DFT results

compound  system  method  remark  result
bare (111)-oriented iridium surface  O atom (bonded to C; O-C 1.17 Å; one of 3 alike) of intact adsorbed Mo(CO)6, 0.98 nm⁻² coverage  RPBE ΔSCF on r2SCAN+rVV10 geometries  its lab check passed, but had no case like this; at best metastable, as a reacted form is lower  O 1s binding energy (referenced to the Fermi level, calibrated to one measured line) 531.12 eV
clean monoclinic HfO₂(001) surface  O atom (in C2H5O; bonded to C, and to 2 Hf of the surface) of reacted EtOH (split into C2H5O (on Hf) and H (on O)), 0.95 nm⁻² coverage  r2SCAN ΔSCF on r2SCAN+rVV10 geometries  its lab check passed, but had no case like this; the surface is metastable, as it has a lower form; other products may be lower  O 1s BE (vs. E_vac of the adsorbate-free surface, one-point calibration to experiment) 537.24 eV; O 1s binding energy shift relative to the substrate peak 1.19 eV; ΔBE_initial(O 1s) vs. substrate peak 0.57 eV; final-state component of the O 1s CLS (referenced to the substrate line) 0.62 eV
non-crystalline Al₂O₃ carrying 7.2 OH per nm² of surface  surface O atom (bonded to 2 Al; accepting an H bond from N; 2.4 Å below the adsorbate-free surface's top heavy atom) beside reacted W(NtBu)2(NMe2)2 (turned into C12H31N4W (with H from the slab, on O)), 0.45 nm⁻² coverage  HSE06 ΔSCF on r2SCAN+rVV10 geometries  its lab check passed, but had no case like this; one small patch, and a learned potential made the glass; the surface is metastable, as it has a lower form; other products may be lower  O 1s BE (vs. E_vac of the adsorbate-free surface, one-point calibration to experiment) 535.31 eV; O 1s binding energy shift relative to the substrate peak -0.68 eV
SiO₂ on 4H-SiC(0001) and (000-1)  mean line of the regular O atoms inside the amorphous SiO2 in a stack  PBEsol ΔSCF on HSE06 geometries  one small model of the interface  oxygen 1s photoelectron binding energy Eb below the 4H-SiC valence-band top, calibrated to one experimental reference line 531.48 eV
bare a-InGaZnO₄ surface  O atom (bonded to C and Al, and to Zn of the surface) of intact adsorbed AlMe2(OiPr), 0.86 nm⁻² coverage  HSE06 ΔSCF on r2SCAN+rVV10 geometries  its lab check passed, but had no case like this; one small patch, and a learned potential made the glass  O 1s BE (vs. E_vac of the adsorbate-free surface, one-point calibration to experiment) 537.30 eV; O 1s binding energy shift relative to the substrate peak 1.25 eV
Ru(0001) with a quarter monolayer of atomic oxygen adsorbed at hcp hollows in a (2×2) arrangement  surface O atom (bonded to 2 Ru, and to Hf of the adsorbate; 0.5 Å above the adsorbate-free surface's top heavy atom) beside intact adsorbed HfBr4, 0.99 nm⁻² coverage  RPBE ΔSCF on r2SCAN+rVV10 geometries  its lab check passed, but had no case like this; partly dissociated, with a bond stretched by over 18%; a bond of the surface opens  O 1s binding energy (referenced to the Fermi level, calibrated to one measured line) 530.02 eV
Mo(110)-(2×1) with 0.5 ML of O in threefold hollow sites  O atom (in C5MoO5; bonded to C; 3.4 Å above the adsorbate-free surface's top heavy atom) of reacted Mo(CO)6 (split into C5MoO5 (on Mo and O) and CO (on Mo)), 0.89 nm⁻² coverage  r2SCAN ΔSCF on r2SCAN+rVV10 geometries  its lab check passed, but had no case like this; other products may be lower  O 1s binding energy (referenced to the Fermi level, calibrated to one measured line) 532.59 eV
clean (110)-oriented RuO₂ surface  surface O atom (bonded to 3 Ru; 2.4 Å below the surface's top heavy atom; one of 6 alike)  RPBE ΔSCF on r2SCAN+rVV10 geometries  -  O 1s binding energy (referenced to the Fermi level, calibrated to one measured line) 529.33 eV; O 1s binding energy shift relative to the substrate peak -0.20 eV
bare TiO₂ anatase (101) surface  surface O atom (bonded to H and 2 Ti; level with the adsorbate-free surface's top heavy atom) beside reacted hexafluoroacetylacetone (enol) (split into C5HF6O2 (on Ti) and H (on O)), 0.86 nm⁻² coverage  r2SCAN ΔSCF on r2SCAN+rVV10 geometries  its lab check passed, but had no case like this; other products may be lower  O 1s BE (vs. E_vac of the adsorbate-free surface, one-point calibration to experiment) 537.35 eV; O 1s binding energy shift relative to the substrate peak 1.76 eV; ΔBE_initial(O 1s) vs. substrate peak 0.53 eV; final-state component of the O 1s CLS (referenced to the substrate line) 1.23 eV
(101) surface of α-cristobalite SiO₂ with a single-silanol density of 4.9 nm⁻²  surface O atom (bonded to H and Si, and to In of the adsorbate; level with the adsorbate-free surface's top heavy atom) beside the adsorbed product of the step O-InMe2* + H2O → O-InMe(OH)* + CH4 (earlier: InMe3 binds at O-H and loses Me as CH4), 0.61 nm⁻² coverage  HSE06 ΔSCF on r2SCAN+rVV10 geometries  its lab check passed, but had no case like this; the product may have lower forms  O 1s BE (vs. E_vac of the adsorbate-free surface, one-point calibration to experiment) 539.50 eV; O 1s binding energy shift relative to the substrate peak 1.55 eV
gaseous hexacarbonylchromium (Cr(CO)6)  O atom (bonded to C; one of 6 alike), single molecule in vacuum  r2SCAN ΔSCF on r2SCAN+rVV10 geometries  -  O 1s binding energy (referenced to the vacuum level, calibrated to one measured line) 539.91 eV; ΔEB(O 1s) relative to O bound to 2 H in H₂O(g) 0.01 eV; initial-state O 1s chemical shift referenced to O bonded to 2 H atoms in the free H₂O molecule 2.53 eV; core-hole screening part of the O 1s CLS relative to O coordinated to 2 H in an isolated H₂O molecule -2.52 eV
monoclinic HfO2(001) between TiN(111) electrodes  O atom (bonded to 3 Hf at 1.99 to 2.11 Å; 3.3 Å into the monoclinic HfO2(001) from the electrode's outer plane) in a stack  r2SCAN ΔSCF  atoms' shifts narrowly missed their lab check; one small model of the interface; the oxide's binding energies are probably too high  O 1s binding energy relative to the Fermi level, calibrated to one measured line 531.33 eV
clean (101̄0)-oriented AlN surface  O atom (in O2; bonded to O, and to Al of the surface; one of 2 alike) of reacted H2O2 (split into O2 (on Al) and 2 × H (on N)), 1.08 nm⁻² coverage  HSE06 ΔSCF on r2SCAN+rVV10 geometries  its lab check passed, but had no case like this; other products may be lower; less sure, as electrons probably drifted into a level that the hole pulls down  O 1s BE (vs. E_vac of the adsorbate-free surface, one-point calibration to experiment) 535.45 eV
clean (110)-oriented RuAl surface  O atom (in CO; bonded to C) of reacted Cr(CO)6 (split into C5CrO5 (on Al and Ru) and CO (on Al and Ru)), 1.00 nm⁻² coverage  r2SCAN ΔSCF on r2SCAN+rVV10 geometries  its lab check passed, but had no case like this; other products may be lower  O 1s binding energy (referenced to the Fermi level, calibrated to one measured line) 530.72 eV
clean (100)-oriented MgO surface  surface O atom (bonded to 4 Mg, and to B of the adsorbate; 0.5 Å above the adsorbate-free surface's top heavy atom) beside intact adsorbed BCl3, 0.71 nm⁻² coverage  PBEsol ΔSCF on r2SCAN+rVV10 geometries  its lab check passed, but had no case like this; a bond of the surface opens  O 1s BE (vs. E_vac of the adsorbate-free surface, one-point calibration to experiment) 535.95 eV; O 1s binding energy shift relative to the substrate peak 1.91 eV
H–Si(100)(2×1) with one Si–H bond per dimer atom  O atom (in C5H9O2; bonded to C, and to Si of the surface; accepting an H bond from O) of reacted acetylacetone (enol) (turned into C5H9O2 (with H from the slab, on Si)), 0.85 nm⁻² coverage  HSE06 ΔSCF on r2SCAN+rVV10 geometries  other products may be lower  O 1s BE (vs. E_vac of the adsorbate-free surface, one-point calibration to experiment) 536.28 eV